amorphous 10:1:1 indium-gallium-zinc oxide, In atom (with a share of the trapped electrons; neighbours O at 2.04, 2.17, 2.27, 2.39 and 2.56 Å; nearest metal Ga at 2.90 Å; 1.94 Å from the defect) at an O vacancy (charge 0; the missing O was bonded to 3 In and 1 Ga; nearest metals Ga at 1.7 Å, In at 1.9 Å, In at 2.4 Å, In at 2.9 Å and In at 3.5 Å); HSE06 ΔSCF on r2SCAN geometries (remark: not checked against measurements; a learned potential made the glass); In 3d chemical shift in binding energy, referenced to the average of all In sites in the defect-free film: -0.29 eV